First-principles data

According to GGA-PBEsol, Cu3Ta in P-6m2 has a density of 11.55 g/cm³, a mean distance to the nearest neighbour of 2.560 Å, a lattice constant a of 2.703 Å, a lattice constant c of 8.441 Å and a mean distance from the Cu site to its 12 nearest neighbours of 2.646 Å.
According to r²SCAN, Cu3NaS2Se2Zr in Cmm2 has a density of 4.415 g/cm³, a mean distance to the nearest neighbour of 2.432 Å, a lattice constant a of 7.926 Å, a lattice constant b of 8.649 Å, a lattice constant c of 5.782 Å and a mean distance from the Cu site to its 4 nearest neighbours of 2.502 Å.
According to r²SCAN, Cu11Ir in P-62m has a density of 10.44 g/cm³, a mean distance to the nearest neighbour of 2.537 Å, a lattice constant a of 4.423 Å, a lattice constant c of 8.369 Å and a mean distance from the Cu site to its 12 nearest neighbours of 2.556 Å.
According to r²SCAN, K2Mg2Rb2SiSn in Amm2 has a density of 2.375 g/cm³, a mean distance to the nearest neighbour of 3.181 Å, a lattice constant a of 6.510 Å, a lattice constant b of 11.08 Å, a lattice constant c of 8.617 Å and a mean distance from the Mg site to its 2 nearest neighbours of 2.675 Å.
According to r²SCAN+rVV10, NbS6Sn2 in P-31m has a density of 4.269 g/cm³, a mean distance to the nearest neighbour of 2.508 Å, a lattice constant a of 6.345 Å, a lattice constant c of 5.831 Å and a mean distance from the Nb site to its 6 nearest neighbours of 2.485 Å.
At the r²SCAN level, CdPbS4Tl2 in P42/mcm shows a density of 7.017 g/cm³, a mean distance to the nearest neighbour of 2.778 Å, a lattice constant a of 7.697 Å and a lattice constant c of 6.843 Å.
At the GGA-PBEsol level, CdCl4K2 in C2/m shows a density of 2.958 g/cm³, a mean distance to the nearest neighbour of 2.753 Å, a lattice constant a of 12.86 Å, a lattice constant b of 4.003 Å and a β of the conventional cell of 117.8 °.
At the r²SCAN level, AgAl2CuTe4 in Aem2 shows a density of 5.241 g/cm³, a mean distance to the nearest neighbour of 2.604 Å, a lattice constant a of 8.709 Å, a lattice constant b of 8.676 Å and a lattice constant c of 12.34 Å.